Calculated properties

LAK on r2SCAN geometries gives an O atom (bonded to 3 Zn at 1.90 to 1.96 Å) in amorphous InZnO_x (In/Zn = 1/3) (pristine structure from quench run 6) (remark: such values missed their lab check; a learned potential made the glass) a quadrupole coupling C_Q of ¹⁷O of -1.84 MHz.
HSE06 on r2SCAN geometries predicts that an O atom (bonded to 3 In and 1 Ga; 3.85 Å from the defect) at an O vacancy (charge 0; the missing O was bonded to 1 In and 2 Zn; nearest metals Zn at 1.6 Å, In at 1.6 Å, Zn at 1.9 Å, Ga at 3.4 Å and Ga at 3.6 Å) in a-InGaZnO (In:Ga:Zn = 1:2:1) (remark: such values missed their lab check; a learned potential made the glass) has a quadrupole coupling C_Q of ¹⁷O of 2.63 MHz.
r2SCAN with semicore states predicts that an O atom (bonded to 3 In and 1 Zn at 2.09 to 2.23 Å) in amorphous In-Ga-Zn oxide (In:Ga:Zn = 3:2:1) (defect-free, quenched sample 5) (remark: such values missed their lab check; a learned potential made the glass) has a quadrupole coupling C_Q of ¹⁷O of 1.98 MHz.
HSE06 on r2SCAN geometries gives an O atom (bonded to 3 Ga; 3.68 Å from the defect) at interstitial H (charge -1; as a hydroxyl; nearest metals Ga at 2.4 Å, Zn at 2.4 Å, Zn at 2.5 Å, Ga at 3.0 Å and Ga at 3.4 Å) in amorphous Ga-Zn oxide (Ga:Zn = 2:1) (remark: such values missed their lab check; a learned potential made the glass; metals trap two of the electrons; includes a lasting rearrangement of the glass) a quadrupole coupling C_Q of ¹⁷O of -4.59 MHz.
r2SCAN with semicore states predicts that an O atom (bonded to 3 Ga at 1.85 to 1.89 Å) (the highest in coupling of 4 such) in amorphous GaZnO_x (Ga/Zn = 5/1) (pristine structure from quench run 8) (remark: such values missed their lab check; a learned potential made the glass) has a quadrupole coupling C_Q of ¹⁷O of 5.83 MHz.
r2SCAN with semicore states predicts that an O atom (bonded to 4 Zn at 1.95 to 2.01 Å) in amorphous In-Ga-Zn oxide (In:Ga:Zn = 1:1:4) (defect-free, quenched sample 5) (remark: such values missed their lab check; a learned potential made the glass) has a quadrupole coupling C_Q of ¹⁷O of -1.69 MHz.
LAK on r2SCAN geometries gives an O atom (bonded to 4 In; 2.84 Å from the defect) at an O vacancy (charge +2; the missing O was bonded to 4 In; nearest metals In at 2.1 Å, In at 2.3 Å, In at 2.6 Å, In at 2.7 Å and In at 3.3 Å) in In2O3 with an amorphous structure (remark: such values missed their lab check; a learned potential made the glass) a quadrupole coupling C_Q of ¹⁷O of -2.79 MHz.
DFT-r2SCAN gives an O atom (bonded to 3 Ga; 3.01 Å from the defect) at an O vacancy holding one H (charge +1; as H on metal; the missing O was bonded to 3 Ga; nearest metals Ga at 1.7 Å, Ga at 1.9 Å, Ga at 2.8 Å, Ga at 2.9 Å and Ga at 3.2 Å) in amorphous Ga2O3 (remark: such values missed their lab check; a learned potential made the glass) a quadrupole coupling C_Q of ¹⁷O of 5.60 MHz and a field-gradient asymmetry η of 0.50.
HSE06 on r2SCAN geometries predicts that an O atom (bonded to 1 In and 2 Ga; 3.44 Å from the defect) at an O vacancy (charge 0; the missing O was bonded to 2 In and 1 Ga; nearest metals In at 1.6 Å, Ga at 1.8 Å, In at 2.7 Å, Ga at 3.0 Å and Ga at 3.3 Å) in amorphous In-Ga oxide (In:Ga = 1:2) (remark: such values missed their lab check; a learned potential made the glass) has a quadrupole coupling C_Q of ¹⁷O of 5.77 MHz.
LAK on r2SCAN geometries gives an O atom (bonded to 2 In, 1 Ga and 1 Zn; 3.80 Å from the defect) at an O vacancy with one H 2.9 Å away (charge -1; as H on metal; the missing O was bonded to 2 Ga and 1 Zn; the metals nearest to the vacant site are In at 2.1 Å, In at 2.1 Å, Zn at 2.2 Å, Zn at 3.3 Å and Ga at 3.4 Å) in amorphous In-Ga-Zn oxide (In:Ga:Zn = 2:1:2) (remark: such values missed their lab check; a learned potential made the glass; it may ionize in a larger cell; metals trap two of the electrons, and in HSE06 such forms are almost never as stable as charge +1; includes a lasting rearrangement of the glass) a quadrupole coupling C_Q of ¹⁷O of -1.14 MHz.
HSE06 on r2SCAN geometries predicts that an O atom (neighbours Ga at 1.84 Å (which has 4 O), Zn at 1.91 Å (4 O), Zn at 2.02 Å (4 O); 3.53 Å from the defect) at an O vacancy holding one H (charge -1; as H on metal; the missing O was bonded to 4 Zn; nearest metals Zn at 1.6 Å, Zn at 1.8 Å, Zn at 1.8 Å, Zn at 2.5 Å and Zn at 3.4 Å) in amorphous GaZnO_x (Ga/Zn = 1/5) (remark: such values missed their lab check; a learned potential made the glass; metals trap two of the electrons, and in HSE06 such forms are almost never as stable as charge +1) has a quadrupole coupling C_Q of ¹⁷O of -3.17 MHz and a field-gradient asymmetry η of 0.80.
HSE06 on r2SCAN geometries predicts that an O atom (bonded to 2 In and 2 Zn; 3.45 Å from the defect) at interstitial H (charge +1; as a hydroxyl; nearest metals Zn at 2.4 Å, Zn at 2.4 Å, In at 2.6 Å, Ga at 2.7 Å and In at 2.9 Å) in a-InGaZnO (In:Ga:Zn = 5:1:6) (remark: such values missed their lab check; a learned potential made the glass) has a quadrupole coupling C_Q of ¹⁷O of 3.05 MHz.
LAK on r2SCAN geometries gives an O atom (bonded to 2 In and 1 Ga at 1.83 to 2.15 Å) in amorphous InGaO_x (In/Ga = 1/1) (pristine structure from quench run 8) (remark: such values missed their lab check; a learned potential made the glass) a quadrupole coupling C_Q of ¹⁷O of 3.89 MHz.
HSE06 on r2SCAN geometries predicts that an O atom (bonded to 1 Ga and 3 Zn; 3.12 Å from the defect) at an O vacancy holding one H (charge +1; as H on metal; the missing O was bonded to 2 Ga and 1 Zn; nearest metals Ga at 1.7 Å, Ga at 1.7 Å, Zn at 2.6 Å, Ga at 3.5 Å and Zn at 3.5 Å) in a-InGaZnO (In:Ga:Zn = 2:3:1) (remark: such values missed their lab check; a learned potential made the glass; includes a lasting rearrangement of the glass) has a quadrupole coupling C_Q of ¹⁷O of 2.76 MHz.
r2SCAN with semicore states predicts that an O atom (bonded to 1 In, 1 Ga and 1 Zn at 1.84 to 2.10 Å) in a-InGaZnO (In:Ga:Zn = 1:3:6) (pristine structure from quench run 7) (remark: such values missed their lab check; a learned potential made the glass) has a quadrupole coupling C_Q of ¹⁷O of 4.74 MHz.
r2SCAN with semicore states gives an O atom (bonded to 3 Ga at 1.87 to 1.93 Å) in a-InGaZnO (In:Ga:Zn = 1:4:1) (pristine structure from quench run 5) (remark: such values missed their lab check; a learned potential made the glass) a quadrupole coupling C_Q of ¹⁷O of 6.03 MHz.
DFT-r2SCAN gives an O atom (bonded to 4 In; to 3 In without the defect; 3.23 Å from the defect) at an O vacancy with one H 4.1 Å away (charge -1; as H on metal; the missing O was bonded to 1 In and 2 Ga; the metals nearest to the vacant site are In at 1.6 Å, In at 1.6 Å, In at 2.9 Å, In at 3.2 Å and Ga at 3.5 Å) in amorphous In-Ga oxide (In:Ga = 2:1) (remark: such values missed their lab check; a learned potential made the glass; metals trap two of the electrons, and in HSE06 such forms are almost never as stable as charge +1) a quadrupole coupling C_Q of ¹⁷O of 3.27 MHz and a field-gradient asymmetry η of 0.41.
LAK on r2SCAN geometries gives an O atom (bonded to 3 In; 3.77 Å from the defect) at an O vacancy holding one H (charge +1; as H on metal; the missing O was bonded to 3 In and 1 Ga; nearest metals In at 2.1 Å, In at 2.1 Å, Ga at 2.4 Å, In at 2.6 Å and In at 3.6 Å) in amorphous InGaO_x (In/Ga = 3/1) (remark: such values missed their lab check; a learned potential made the glass) a quadrupole coupling C_Q of ¹⁷O of 4.28 MHz.
LAK on r2SCAN geometries gives an O atom (bonded to 1 Ga and 3 Zn; 3.12 Å from the defect) at an O vacancy with one H 4.0 Å away (charge -1; as H on metal; the missing O was bonded to 1 Ga and 2 Zn; the metals nearest to the vacant site are Zn at 1.4 Å, Zn at 1.7 Å, Ga at 2.1 Å, Ga at 3.1 Å and Zn at 3.2 Å) in amorphous GaZnO_x (Ga/Zn = 1/2) (remark: such values missed their lab check; a learned potential made the glass; metals trap two of the electrons, and in HSE06 such forms are almost never as stable as charge +1) a quadrupole coupling C_Q of ¹⁷O of -2.60 MHz.
LAK on r2SCAN geometries gives an O atom (bonded to 1 In and 3 Zn; 3.38 Å from the defect) at interstitial H (charge -1; as H on metal; nearest metals Zn at 1.8 Å, In at 2.0 Å, In at 2.1 Å, Zn at 2.9 Å and Zn at 2.9 Å) in amorphous InZnO_x (In/Zn = 1/2) (remark: such values missed their lab check; a learned potential made the glass; usually not the lowest form at this charge; includes a lasting rearrangement of the glass) a quadrupole coupling C_Q of ¹⁷O of -2.76 MHz.
LAK on r2SCAN geometries predicts that an O atom (bonded to 4 Zn at 1.92 to 2.05 Å) in a-InGaZnO (In:Ga:Zn = 2:1:3) (pristine structure from quench run 6) (remark: such values missed their lab check; a learned potential made the glass) has a quadrupole coupling C_Q of ¹⁷O of 2.43 MHz.
r2SCAN with semicore states gives an O atom (bonded to 4 Zn at 1.90 to 2.06 Å) in amorphous InZnO_x (In/Zn = 1/5) (pristine structure from quench run 6) (remark: such values missed their lab check; a learned potential made the glass) a quadrupole coupling C_Q of ¹⁷O of -2.62 MHz.
HSE06 on r2SCAN geometries predicts that an O atom (bonded to 2 Ga and 2 Zn; 3.84 Å from the defect) at interstitial H (charge -1; as a hydroxyl; nearest metals Ga at 2.3 Å, Zn at 2.4 Å, Zn at 2.5 Å, Zn at 2.6 Å and In at 2.6 Å) in amorphous phase of InGaZnO4 (3 K/ps quench) (remark: such values missed their lab check; a learned potential made the glass; it may ionize in a larger cell; metals trap two of the electrons, and in HSE06 such forms are almost never as stable as charge +1) has a quadrupole coupling C_Q of ¹⁷O of 4.09 MHz.
r2SCAN with semicore states gives an O atom (bonded to 2 Ga and 2 Zn at 1.85 to 2.25 Å) in amorphous GaZnO_x (Ga/Zn = 1/1) (pristine structure from quench run 4) (remark: such values missed their lab check; a learned potential made the glass) a quadrupole coupling C_Q of ¹⁷O of -3.49 MHz.